HSE gives trigonal Na3ClI2 [#164] a theoretical widest gap near the Fermi level of 4.340 eV and a theoretical gap between filled and empty levels of 4.340 eV.

AM05 gives Al substituting for In in LuAu2In [Fm-3m] (1 in 8) a density of states within about 0.4 eV of the Fermi level of 0.367 states/eV per atom.

GGA-PBE gives CuAu-type NaBi a lattice constant a of 3.438 Å and a lattice constant c of 4.904 Å. Measurements on it find a = 3.47, c = 4.81 Å (NaBi type).

PBE+D3 predicts that a neutral Se vacancy (V_Se) in sphalerite-type cadmium(II) selenide (Se-rich environment, 32 atoms per supercell) (remark: doubtful: it includes the strain energy of another functional's geometry) has a formation energy of 3.03 eV.